DFT results

Task: estimate the RPBE//r2SCAN+rVV10 result for the etch step F2(g) → F (on 2 La and 1 O) + F (on 3 La), with the surface's La-O formed (F2 breaking its F-F bond) on bare (0001) surface of hexagonal La2O3 (1.20 nm² cell) (remark: not checked against measurements).
Answer: reaction energy (from the separated reactants to the product) -2.30 eV

Task: estimate the PBEsol ΔSCF on r2SCAN+rVV10 geometries result for a C atom (in a molecule with no bond to the surface; bonded to 4 C) of intact adsorbed dicobalt hexacarbonyl tert-butylacetylene on α-cristobalite SiO2(101) surface with 4.9 single silanol groups per nm² (coverage 0.61 per nm²) (remark: not checked against measurements).
Answer: core-level C 1s binding-energy shift (relative to C bonded to 4 C in gaseous CCTBA) -0.49 eV

Q: What does RPBE ΔSCF on r2SCAN+rVV10 geometries give for a C atom (bonded to 2 H, N and C, and to Mo of the surface) of intact adsorbed Hf(NEt2)4 on clean Mo(110) surface (coverage 0.65 per nm²) (remark: its lab check passed, but had no case like this)?
A: The core-level C 1s binding energy (from the Fermi level, calibrated to one measured line) is 285.50 eV.

Task: estimate the rev-vdW-DF2 result for an ordered monolayer of the sulfonic acid C4H10O3S (R-SO3H → RSO3* + H*, R = butyl, H* on a surface anion) on bare tetragonal SrTiO3(001), SrO-ended (3.3 molecules per nm², 1 per cell) (remark: not checked against measurements).
Answer: reaction energy per molecule (from the uncoated surface and the gas, negative if favourable) -3.11 eV and reaction energy per area (from the uncoated surface and the gas, negative if favourable) -10.3 eV/nm²

Q: What does DFT (r2SCAN) give for an O atom (bonded to 1 In and 3 Ga; 2.39 Å from the defect) at an O vacancy with one H 3.0 Å away (charge +1; as H on metal; the missing O was bonded to 2 In and 2 Ga; the metals nearest to the vacant site are In at 2.2 Å, Ga at 2.4 Å, Ga at 2.4 Å, In at 2.8 Å and Ga at 3.4 Å) in amorphous In-Ga-O with In:Ga = 1:1 (remark: such values missed their lab check; a learned potential made the glass; the sign means little, as η is near 1)?
A: The quadrupole coupling C_Q of ¹⁷O is 4.60 MHz and the field-gradient asymmetry η is 0.96.

Q: What does hybrid DFT (HSE06) give for As_N–Mn_Ga in GaN (charge +1, spin 3/2, about Cs symmetry, nucleus: Ga with 4 N at 1.92 to 1.98 Å, 2.88 Å from the atom with the most spin) (remark: the isotropic part lacks core polarization)?
A: The isotropic ⁶⁹Ga hyperfine coupling a is 17.7 MHz and the axial ⁶⁹Ga hyperfine coupling b (A∥ = a + 2b) is 0.99 MHz.

Task: estimate the DFT (r2SCAN) result for P replacing Si at the coincidence-site interface joining the (001) face of B20 CoSi to the Ta-terminated (0001) face of WC-structured TaN (substituting on the most compressed Si site, one solute atom per 1.54 nm², matched at 8:21 surface cells, rotated by 0°, TaN strained by -0.5% and -1.5%) (remark: not checked against measurements; an idealized interface, with no sites tried inside the TaN; r2SCAN probably overstates its magnetism; the host has moments that may be an artifact; the interface was relaxed in a higher electronic state).
Answer: segregation energy from a substitutional site in bulk CoSi (negative if bound) -0.24 eV

Task: estimate the rev-vdW-DF2 result for adsorbed SiH3SiH2SiH2 splitting into adsorbed SiH2SiH2 and SiH3 on tetragonal MoSi2(110) with Mo/Si termination.
Answer: Si-Si distance in the transition state (breaking bond) 2.69 Å, magnitude of the transition state's imaginary frequency (rigid slab) 133 cm-1, net Bader charge on the adsorbate in the transition state -0.59 e and zero-point correction to the forward barrier 0.00 eV

Q: What does DFT (r2SCAN) give for an O atom (bonded to 3 In at 2.09 to 2.15 Å) in amorphous In-Ga-O with In:Ga = 2:1 (defect-free, quenched sample 6) (remark: such values missed their lab check; a learned potential made the glass)?
A: The quadrupole coupling C_Q of ¹⁷O is 4.43 MHz and the field-gradient asymmetry η is 0.54.

Task: estimate the PBEsol on HSE06 geometries result for Ga_Al–La_Al in sapphire (Al2O3) (charge -1, spin 1/2, about C1 symmetry, nucleus: O with 3 Al at 1.82 to 1.94 Å, 1 Ga at 2.13 Å and 1 La at 2.80 Å, 2.13 Å from the atom with the most spin) (remark: this charge is never the stable one).
Answer: isotropic ¹⁷O hyperfine coupling a -163 MHz, axial ¹⁷O hyperfine coupling b (A∥ = a + 2b) -15.6 MHz, quadrupole coupling eQVzz/h of ¹⁷O 1.87 MHz and net spin on the atom (in its Voronoi cell) 0.114 electrons

Task: estimate the LAK on r2SCAN geometries result for an H atom (neighbours In at 2.06 Å (which has 5 O), In at 2.12 Å (4 O), In at 2.19 Å (4 O); nearest O at 2.71 and 2.75 Å) at an O vacancy holding one H (charge +1; as H on metal; the missing O was bonded to 3 In; nearest metals In at 2.1 Å, In at 2.2 Å, In at 2.2 Å, In at 3.0 Å and In at 3.5 Å) in amorphous phase of In-Ga-Zn-O with 4:1:1 cation stoichiometry (remark: such values missed their lab check, which had only other elements; a learned potential made the glass; the sign means little, as η is near 1).
Answer: quadrupole coupling C_Q of ²H -0.028 MHz and field-gradient asymmetry η 0.96

Task: estimate the hybrid DFT (HSE06) result for Rh_In in c-In2O3 (on the In site with 6 O neighbours at a mean 2.18 Å, net spin 1 μB at charge +1 and 0 μB at charge 0).
Answer: mass-weighted displacement ΔQ between the charge states (+1/0) 1.31 amu^½ Å and largest displacement of an atom between the charge states (+1/0) 0.09 Å

Task: estimate the RPBE//r2SCAN+rVV10 result for the reaction Hf* + 4 Cl* + CF3COOH(g) → Hf vacancy + HfCl3(CF3COO)(g) + HCl(g) at a top Hf atom (originally bonded to 4 O and 3 Cl) on chlorine-terminated m-HfO2(-111) with a Cl surface density of 9.2 nm⁻² (1.31 nm² cell) (remark: r2SCAN+rVV10 missed its lab check on which materials etch; includes the strain of a crowded layer; may include a rearrangement of the surface).
Answer: overall reaction energy per atom removed -2.09 eV

Q: What does r2SCAN+rVV10 give for a bilayer of GaSe-type GaInS2 (S-In-Ga-S from the bottom) on PtSe2 with its upper layer shifted 5/6 of the cell's long diagonal from AbC CbbC stacking (sites lettered from the bottom, anions in capitals, strained to a common lattice, AbC AccA is at 1/3) (remark: not checked against measurements)?
A: The energy relative to AbC AccA stacking is 49.73 meV per unit cell, the interlayer spacing between the facing atomic planes is 3.491 Å and the electrostatic potential step (vacuum above minus below) is 429.9 mV.

Task: estimate the DD-PBE0 on HSE06 geometries result for S on Si's site next to S on Si's site in diamond cubic Si (Fd-3m) (charge +1, spin 1/2, about D3d symmetry, nucleus: S with 3 Si at 2.29 to 2.30 Å, part of the defect, 2.29 Å from the atom with the most spin, mean of 2 alike) (remark: probably depends on the cell's size; sensitive to the k-mesh).
Answer: quadrupole coupling eQVzz/h of ³³S 28.0 MHz and net spin on the atom (in its Voronoi cell) 0.022 electrons

Q: What does ωB97M-V//r2SCAN+rVV10 give for HCHO adsorbed on bare monoclinic ZrO2(-111) (coverage 0.75 per nm², intact) (remark: a bond of the surface opens)?
A: The adsorption energy (negative if bound) is -1.79 eV.

Q: What does r2SCAN+rVV10 give for the reaction Si-Si + CH3OH → Si-OCH3 + H-Si of one molecule with one Si-Si bond in hydrogenated amorphous silicon, with 10% H (modelled as H12Si108) (at one 2.29 Å bond picked as typical, with the attacked Si bonded to 2 H and 2 Si, and the leaving Si to 4 Si at angles of 101°, 103° and 132° to the bond) (remark: not checked against measurements; a learned potential made the glass; some cells of the glass have a lower form)?
A: The energy of the molecule beside the bond before it reacts (relative to the free gas and the empty glass) is 0.90 eV.

Q: What does HSE06 ΔSCF on r2SCAN geometries give for an O atom (of a hydroxyl; neighbours In at 2.23 Å (which has 6 O), In at 2.26 Å (5 O), In at 2.40 Å (6 O); H at 0.984 Å; 0.98 Å from the defect) at interstitial H (charge +1; as a hydroxyl; nearest metals Ga at 2.5 Å, In at 2.6 Å, In at 2.6 Å, In at 2.8 Å and Zn at 3.2 Å) in amorphous phase of In-Ga-Zn-O with 2:3:1 cation stoichiometry (remark: a learned potential made the glass; includes a lasting rearrangement of the glass; without the cell's charged background, about 0.2 eV higher per unit of positive charge)?
A: The core-level O 1s binding-energy shift (relative to its element's mean in the defect-free film) is 1.34 eV.

Task: estimate the DFT (PBEsol) result for perovskite-phase SrHfO3 with 1 indium and 1 niobium co-substituted for hafnium in every 8 formula units (lowest arrangement found, stress-free, space group P-1, pseudocubic axes a ≤ b ≤ c) (remark: the same calculation in r2SCAN+rVV10 missed its lab check).
Answer: soft-mode frequency along a 126 cm-1, soft-mode frequency along b 90 cm-1, soft-mode frequency along c 135 cm-1, soft-mode share of the ionic permittivity along a 0.15, soft-mode share of the ionic permittivity along b 0.11 and soft-mode share of the ionic permittivity along c 0.11

Q: What does ωB97M-V/SMD//B3LYP-D4 with no outer waters give for the water-solvated [Cd(CH2N5)2(H2O)4] complex (distorted octahedral, singlet, ligand bound by 2 ring N; ligand, in any protonation state: 5-aminotetrazolate)?
A: The intrinsic atomic orbital charge on Cd is 1.55 e, the mean intrinsic atomic orbital charge per 5-aminotetrazolate ligand is -0.77 e, the mean intrinsic atomic orbital charge per water ligand is 0.00 e and the intrinsic atomic orbital charge on the most positive H is 0.423 e.

Task: estimate the PBE0-D3(BJ)/SMD//B3LYP-D4 result for the aqueous reaction H2O + Sc(OH)2(OScCl2(H2O))(H2O) → ScCl2(OH)(H2O) + Sc(OH)3(H2O) (undissociated molecules at 1 mol/L in pure water, no explicit solvent) (remark: checked against only a few measurements).
Answer: Gibbs energy of reaction at 25 °C 41.3 kJ/mol

Q: What does TASK on r2SCAN geometries give for MgZnO2 (Pmc21) with 12.5% of the Mg sites occupied by Sb (2.6×10²¹ cm⁻³) (ordered alloy, periodic array of neutral dopants, at the undoped r2SCAN lattice, site symmetry m, no spin-orbit coupling) (remark: not checked against measurements; the host is distorted throughout the cell; another form is close in energy, and other methods may prefer it)?
A: The magnetic moment per dopant is 1 μB, the magnetic moment on Sb is 0.43 μB and the magnetic moment on Sb's neighbors is 0.20 μB.

Task: estimate the HISS result for O at an interstitial site in amorphous In-Ga-Zn oxide (In:Ga:Zn = 5:1:6 at. ratio) (at a site where it rests at charge 0 as a peroxide ion, with O bonded to In at 2.17 Å, Zn at 2.21 Å, In at 2.55 Å, and O bonded to In at 2.13 Å, In at 2.38 Å, In at 2.41 Å) (remark: a learned potential made the glass; not checked against measurements, and a related check on crystals missed; one site in one model).
Answer: transition level below conduction band (0/-2) 1.09 eV and transition level above valence band (0/-2) 1.86 eV

Q: What does PBEsol ΔSCF on r2SCAN+rVV10 geometries give for an N atom (bonded to 2 C and Si, and to Ti of the surface; one of 2 alike) of intact adsorbed SiMe2(NMe2)2 on clean anatase TiO2(101) surface (coverage 0.86 per nm²) (remark: its lab check passed, but had no case like this)?
A: The core-level N 1s binding energy (from the vacuum level of the adsorbate-free surface, calibrated to one measured line) is 404.71 eV.